Calculated properties

Task: estimate the r2SCAN molecular dynamics result for the recoil ejection of Hf from the surface of rearranged form of bare monoclinic HfO2(001) (single trajectory, Hf bonded to 5 O atoms of the slab and 0.92 Å lower than the highest atom, given 15.09 eV of kinetic energy along the outward normal, 1.06 nm² supercell, T = 0 K) (remark: may be off, as the trajectory didn't conserve energy well).
Answer: magnetic moment from the spin density inside the Hf's atomic spheres at a simulation time of 136.87 fs 0.00 μB, magnetic moment from the spin density inside the Hf's atomic spheres at a simulation time of 174.1 fs 0.00 μB and magnetic moment from the spin density inside the Hf's atomic spheres at a simulation time of 217.67 fs 0.00 μB